Simulation summary

Within ωB97M-V//ωB97X-D3(BJ), the gas-phase dissociative ionization e⁻ + BCl(OEt) → BCl + OEt⁺ (rearranged) + 2 e⁻ (remark: not checked against measurements) is found to have a 0 K thermochemical threshold energy of 10.27 eV.

vacancy-compensated Y-doped Pca2₁ ZrO2, Y on 6.25% of cation sites and vacancies on 1.56% of O sites ((111) film at -1% biaxial strain, one quasi-random Zr30Y2O63 cell, single domain, axis 1 the long one and 3 along the polarization as counted from fluorite) was studied in r2SCAN (remark: not checked against measurements), where its elastic tensor component C44 equals 81 GPa, its elastic tensor component C55 equals 77 GPa and its elastic tensor component C66 equals 112 GPa.

Within transition-state theory on rev-vdW-DF2//r²SCAN+rVV10, the reaction O-[C3H9Si]* + MoCl5 → O-MoCl4* + [C3H9Si]Cl at a full inhibitor layer of (dimethylamino)trimethylsilane (bound by SiMe3(NMe2) + H* → SiC3H9* + C2H7N; 3.4 per nm²), less one molecule per cell, on amorphous TiO2 surface bearing 4.1 OH groups per nm² (1.46 nm² cell, gas at 10 Pa) (remark: not checked against measurements; from a constrained structure, not a true saddle; one patch of a glass that a learned potential made; the separated products may be too high; the true top may be higher; with estimated vibrations) is found to have a log10 of the site-normalised net rate (s⁻¹) at 250 °C, parallel reactions not considered of 2.7, a log10 of the site-normalised net rate (s⁻¹) at 400 °C, parallel reactions not considered of 1.7 and a log10 of the site-normalised net rate (s⁻¹) at 550 °C, parallel reactions not considered of 1.2.

Within LDA on r²SCAN+rVV10 geometries, a shorted capacitor of wurtzite GaN (0001) between Pt(111) electrodes (8 cation planes thick, fcc Pt strained to fit the film, abrupt single-domain model) (remark: not checked against measurements) is found to have a through-thickness electric field in the film (positive along P, negative against it) of 0.4 MV/cm.